DFT results

At the r2SCAN meta-GGA level, Rb3SmF6 (P21/c) shows a ΔHf of -3.5 eV/atom.
According to r2SCAN meta-GGA, cubic BaPtAs has a ΔHf of -1.2 eV/atom.
At the r2SCAN meta-GGA level, Cs2MoS4 (Pnma) shows a ΔHf of -1.2 eV/atom.
According to r2SCAN meta-GGA, TaReSi (P-62m) has a ΔHf of -0.5 eV/atom.
According to r2SCAN meta-GGA, wurtz-stannite Li2CdSiS4 has a ΔHf of -1.1 eV/atom.
At the r2SCAN meta-GGA level, CdGa4Sb4Te (R3m) shows a ΔHf of -0.3 eV/atom.
At the DFT (PBEsol) level, Hf4CN (I41md) shows a ΔHf of -1.0 eV/atom.
At the r2SCAN meta-GGA level, La3Ru2Ga2 (P21/m) shows a ΔHf of -0.5 eV/atom.
At the r2SCAN meta-GGA level, Pd7Ga3 (C2/m) shows a ΔHf of -0.6 eV/atom.
At the r²SCANh level, Sc3InNb4(PO4)8(SO4)4 (P1) shows a ΔHf of -2.5 eV/atom.
According to DFT (PBEsol), Pb (Fm-3m) has a ΔHf of 0.0 eV/atom.
At the r2SCAN meta-GGA level, Ti3ON (Imm2) shows a ΔHf of -1.9 eV/atom.
At the HSE06+D3 level, LuSc15In16S48 (P1) shows a ΔHf of -1.4 eV/atom.
According to HSE06+D3, Li2ZrI6 (R-3) has a ΔHf of -1.2 eV/atom.
At the r²SCAN+D4 level, rhombohedral GeSe shows a ΔHf of -0.2 eV/atom. In the lab, GeSe (Pnma) shows a formation enthalpy of -50.3 kJ/mol (298.15 K).
At the r2SCAN meta-GGA level, Bi7AlV24O72 (C2) shows a ΔHf of -2.3 eV/atom.
At the r2SCAN meta-GGA level, HfNb5C6 (C2/m) shows a ΔHf of -0.7 eV/atom.
At the r²SCAN+rVV10 level, Y4RhAg (F-43m) shows a ΔHf of -0.4 eV/atom.
At the r²SCAN+rVV10 level, Hf2Se (P63/mmc) shows a ΔHf of -1.0 eV/atom.
At the r2SCAN meta-GGA level, Mg2CoIr5B2 (P4/mbm) shows a ΔHf of -0.4 eV/atom.
According to r2SCAN meta-GGA, PtCu6 (R-3m) has a ΔHf of 0.0 eV/atom.
According to r2SCAN meta-GGA, Mn2Co3Al (Cmmm) has a ΔHf of -0.3 eV/atom.
At the HSE06 hybrid DFT level, B-Nb2O5 shows a ΔHf of -2.7 eV/atom. In the lab, Nb2O5 (phase not stated) shows a formation enthalpy of -1901 kJ/mol, or -2.815 eV/atom (298 K).
According to r2SCAN meta-GGA, ZrVSi (P4/nmm) (no spin) has a ΔHf of -0.8 eV/atom.